Simulation summary

formula; space group; functional; computed smallest direct gap [eV]
ScCaCsF6; P-6; DD-r²SCANH; 11.18
Al3B2As5; Imm2; PBE0; 2.202